When the transition state of the gas-phase reaction MoH2Cp2 + Si(OH)(NH2)3 → MoH2(OSi(NH2)3)Cp + CpH (singlet path; second reactant: a molecular model of a silanol on nitride; surface modeled: silicon nitride) is calculated with ωB97X-D3(BJ) (remark: another of the model's groups binds in the highest saddle, which may lie too low), the Mo-C distance (breaking bond) is 2.77 Å, the Mo-C Mayer bond order (breaking bond) is 0.58 and the H-O Mayer bond order (breaking bond) is 0.39.